Calculated properties

Task: estimate the HSE06 result for a neutral vacant Se site (site 2 of 3) in S1 Se3 Zn4 (space group P3m1) (periodic cell with 32 atoms).
Answer: mean outward displacement of first-shell atoms from the defect site -0.232 Å and maximum displacement of a host atom from its unrelaxed position 0.641 Å

Task: estimate the r2SCAN result for a neutral vacant Pd site in Ni6 Pd1 V1 (space group P4/mmm) (periodic cell with 32 atoms) (remark: doubtful).
Answer: mean outward displacement of first-shell atoms from the defect site -0.081 Å and maximum displacement of a host atom from its unrelaxed position 0.107 Å

Task: estimate the r2SCAN result for a neutral Co-on-Ni antisite (next to 4 Co and 8 Ni) in Co1 Cu1 Ni6 (space group P4/mmm) (periodic cell with 32 atoms).
Answer: mean outward displacement of first-shell atoms from the defect site -0.002 Å and maximum displacement of a host atom from its unrelaxed position 0.016 Å

Task: estimate the r2SCAN result for a neutral vacant H site (site 2 of 2) in H2 Hf1 Se1 (space group R3m) (periodic cell with 32 atoms).
Answer: mean outward displacement of first-shell atoms from the defect site -0.031 Å and maximum displacement of a host atom from its unrelaxed position 0.136 Å

Q: What does r2SCAN give for a neutral vacant vanadium site in Ag2 Au1 S4 V1 (space group I-42m) (periodic cell with 32 atoms)?
A: The mean outward displacement of first-shell atoms from the defect site is -0.222 Å and the maximum displacement of a host atom from its unrelaxed position is 0.697 Å.

Task: estimate the r2SCAN result for a neutral vacant Cl site in Ca1 Cl1 In1 O2 (space group C2/m) (periodic cell with 30 atoms).
Answer: mean outward displacement of first-shell atoms from the defect site 0.057 Å and maximum displacement of a host atom from its unrelaxed position 0.301 Å

Q: What does r2SCAN give for a neutral Ge-on-Pd antisite (site 1 of 3) in Ca2ScPd4Ge3 (space group P-4m2) (30-atom cell)?
A: The mean outward displacement of first-shell atoms from the defect site is 0.059 Å and the maximum displacement of a host atom from its unrelaxed position is 0.063 Å.

Q: What does r2SCAN give for a neutral vacant S site (site 4 of 4) in Mg2 S4 Se1 Zn3 (space group Imm2) (periodic cell with 30 atoms)?
A: The mean outward displacement of first-shell atoms from the defect site is -0.148 Å and the maximum displacement of a host atom from its unrelaxed position is 0.750 Å.

Q: What does r2SCAN give for a neutral vacant Zn site (next to 12 Zn) in V1 Zn7 (space group Fm-3m) (periodic cell with 32 atoms)?
A: The mean outward displacement of first-shell atoms from the defect site is -0.059 Å and the maximum displacement of a host atom from its unrelaxed position is 0.059 Å.

Q: What does r2SCAN give for a neutral vacant Ta site (site 2 of 3) in C6 Nb2 Ta3 Ti1 (space group P1) (periodic cell with 24 atoms)?
A: The mean outward displacement of first-shell atoms from the defect site is 0.058 Å and the maximum displacement of a host atom from its unrelaxed position is 0.099 Å.

Task: estimate the r2SCAN result for a neutral As-on-Sb antisite in In4As3Sb (space group I-42m) (32-atom cell).
Answer: mean outward displacement of first-shell atoms from the defect site -0.125 Å and maximum displacement of a host atom from its unrelaxed position 0.126 Å

Q: What does HSE06 give for a neutral vacant Si site (site 2 of 2) in Ba1 Mn2 O14 Si4 Sr2 (space group C2) (periodic cell with 46 atoms) (remark: doubtful)?
A: The mean outward displacement of first-shell atoms from the defect site is 0.314 Å and the maximum displacement of a host atom from its unrelaxed position is 0.475 Å.

Q: What does r2SCAN give for a neutral vacant Si site (site 5 of 6) in C1 Si11 (space group P-4m2) (periodic cell with 48 atoms)?
A: The mean outward displacement of first-shell atoms from the defect site is -0.075 Å and the maximum displacement of a host atom from its unrelaxed position is 0.080 Å.

Q: What does r2SCAN give for a neutral Hf vacancy (site 2 of 2) in Hf3Zr4N7 (space group C2/m) (42-atom cell)?
A: The mean outward displacement of first-shell atoms from the defect site is 0.122 Å and the maximum displacement of a host atom from its unrelaxed position is 0.123 Å.

Task: estimate the r2SCAN result for a neutral vacant Zn site in Cd1 Mg4 O6 Zn1 (space group C2/m) (periodic cell with 48 atoms).
Answer: mean outward displacement of first-shell atoms from the defect site 0.171 Å and maximum displacement of a host atom from its unrelaxed position 0.175 Å

Q: What does r2SCAN give for a neutral Sc vacancy (site 1 of 3) in Sc4TeSe3 (space group Pmmm) (32-atom cell)?
A: The mean outward displacement of first-shell atoms from the defect site is -0.016 Å and the maximum displacement of a host atom from its unrelaxed position is 0.127 Å.

Task: estimate the PBEsol result for a neutral Ni-on-Ge antisite (next to 3 Ge, 2 Ni, 1 Pt and 3 Zr) in Zr2PtNiGe4 (space group Pm) (32-atom cell).
Answer: mean outward displacement of first-shell atoms from the defect site -0.074 Å and maximum displacement of a host atom from its unrelaxed position 0.303 Å

Q: What does r2SCAN give for a neutral vacant C site in C1 Ti2 (space group P-3m1) (periodic cell with 27 atoms)?
A: The mean outward displacement of first-shell atoms from the defect site is 0.057 Å and the maximum displacement of a host atom from its unrelaxed position is 0.059 Å.

Task: estimate the r2SCAN result for a neutral Te-on-Se antisite in CdGa2Se2Te2 (space group C2) (35-atom cell).
Answer: mean outward displacement of first-shell atoms from the defect site 0.107 Å and maximum displacement of a host atom from its unrelaxed position 0.152 Å

Q: What does r2SCAN give for a neutral vacant Ba site in Ba2 Fe1 Hf1 O6 (space group Fm-3m) (periodic cell with 30 atoms)?
A: The mean outward displacement of first-shell atoms from the defect site is 0.035 Å and the maximum displacement of a host atom from its unrelaxed position is 0.116 Å.

Q: What does PBEsol give for a neutral vacant Ni site (next to 4 Co, 6 Ni and 2 Pt) in Co2 Ni3 Pt1 (space group Amm2) (periodic cell with 36 atoms)?
A: The mean outward displacement of first-shell atoms from the defect site is -0.018 Å and the maximum displacement of a host atom from its unrelaxed position is 0.049 Å.

Q: What does HSE06 give for a neutral Se-on-Te antisite (site 1 of 3) in Pb4SeTe3 (space group Pm) (32-atom cell)?
A: The mean outward displacement of first-shell atoms from the defect site is -0.074 Å and the maximum displacement of a host atom from its unrelaxed position is 0.145 Å.

Q: What does HSE06 give for a neutral vacant O site (site 3 of 3) in Ca1 O5 Se2 (space group C2/c) (periodic cell with 32 atoms)?
A: The mean outward displacement of first-shell atoms from the defect site is 0.071 Å and the maximum displacement of a host atom from its unrelaxed position is 0.831 Å.

Q: What does r2SCAN give for a neutral vacant C site in C2 Hf1 Ta3 (space group P6$_3$/mmc) (periodic cell with 48 atoms)?
A: The mean outward displacement of first-shell atoms from the defect site is 0.011 Å and the maximum displacement of a host atom from its unrelaxed position is 0.061 Å.

Task: estimate the PBEsol result for a neutral vacant Ge site in Fe6 Ge2 P1 (space group P-62m) (periodic cell with 27 atoms).
Answer: mean outward displacement of first-shell atoms from the defect site -0.097 Å and maximum displacement of a host atom from its unrelaxed position 0.129 Å

Q: What does r2SCAN give for a neutral vacant Ti site in O3-LiTiS$_2$ (periodic cell with 52 atoms)?
A: The mean outward displacement of first-shell atoms from the defect site is 0.057 Å and the maximum displacement of a host atom from its unrelaxed position is 0.115 Å.

Q: What does r2SCAN give for a neutral Ga-on-Mg antisite (12-fold site) in Mg3ZnGa4 (space group P-1) (32-atom cell)?
A: The mean outward displacement of first-shell atoms from the defect site is -0.044 Å and the maximum displacement of a host atom from its unrelaxed position is 0.438 Å.

Q: What does r2SCAN give for a neutral vacant Fe site in Co1 Fe1 Sb2 Ti2 (space group P-4m2) (periodic cell with 24 atoms)?
A: The mean outward displacement of first-shell atoms from the defect site is -0.020 Å and the maximum displacement of a host atom from its unrelaxed position is 0.060 Å.

Task: estimate the r2SCAN result for a neutral vacant Te site (site 1 of 3) in Pb8 Se3 Te5 (space group P2/m) (periodic cell with 32 atoms).
Answer: mean outward displacement of first-shell atoms from the defect site -0.110 Å and maximum displacement of a host atom from its unrelaxed position 0.400 Å

Q: What does rVV10 give for a neutral vacant Nb site in Nb1 O4 V1 (space group P-6m2) (periodic cell with 24 atoms)?
A: The mean outward displacement of first-shell atoms from the defect site is 0.124 Å and the maximum displacement of a host atom from its unrelaxed position is 0.175 Å.

Q: What does r²SCAN+rVV10 give for a neutral Ru-on-Se antisite (site 1 of 4) in Ru1 Se8 Ta3 (space group Cm) (periodic cell with 24 atoms)?
A: The mean outward displacement of first-shell atoms from the defect site is -0.159 Å and the maximum displacement of a host atom from its unrelaxed position is 0.250 Å.

Q: What does r2SCAN give for a neutral vacant O site (site 4 of 4) in Dion–Jacobson CsBa$_2$Nb$_3$O$_{10}$ (periodic cell with 32 atoms)?
A: The mean outward displacement of first-shell atoms from the defect site is 0.056 Å and the maximum displacement of a host atom from its unrelaxed position is 0.190 Å.